DFT results

Within r2SCAN molecular dynamics, one impact of a neutral 25 eV Xe atom on amorphous SiO₂ covered with Si-CH₃ at 4.1 per 100 Å² (incident along the normal, on a line that passes 0.98 Å from H 1.2 Å above the top and 1.54 Å from H 1.4 Å above the top, slab at 0 K) (remark: one trajectory, not a mean; a learned potential made the glass) is found to have a greatest depth of the Xe (below the host's highest atom, negative above it) of 3.01 Å, a closest approach of the projectile to any C atom of 2.39 Å, a closest approach of the projectile to any H atom of 2.04 Å, a closest approach of the projectile to any O atom of 2.55 Å and a closest approach of the projectile to any Si atom of 2.24 Å.

The recoil ejection of GeF from the surface of pristine Ge(100) in the p(2×2) buckled-dimer reconstruction after an uptake of 12.5 F atoms nm⁻² (outward normal kick, whole GeF moiety, anchored by 2 Ge-Ge and 2 Ge-F back-bonds, Ge 1.73 Å below the highest atom, 1.28 nm² cell, 0 K) was studied in RPBE on r2SCAN geometries (remark: the same calculation in r2SCAN missed its lab check on differences between elements' cohesive energies), where its frozen-atom removal energy (to take neutral GeF far away with every atom frozen) equals 3.80 eV.

Hf(C₄H₃O₅)(OH)₃²⁻ (aq) (distorted octahedral, singlet, ligand bound by 1 alcohol O and 2 carboxyl O; ligand, in any protonation state: L-malate) was studied in ωB97M-V/SMD//B3LYP-D4 with no outer waters, where its Wiberg bond order from Hf to the ligand's alcohol O equals 0.63, its lowest Wiberg bond order from Hf to the ligand's carboxyl O equals 0.37, its highest Wiberg bond order from Hf to the ligand's carboxyl O equals 0.39, its lowest Wiberg bond order from Hf to hydroxide equals 0.74 and its highest Wiberg bond order from Hf to hydroxide equals 0.77.

an Al/Cu-terminated η2-CuAl(001) slab (axes b < c < a) with adsorbed NH (lateral cell area: 1.23 nm²) was studied in rev-vdW-DF2 (remark: the surface itself rearranges), where its work function (8.1 per nm²) equals 3.06 eV, its mean Bader charge per adsorbate (8.1 per nm²) equals -1.51 e, its work function (9.7 per nm²) equals 3.02 eV and its mean Bader charge per adsorbate (9.7 per nm²) equals -1.49 e.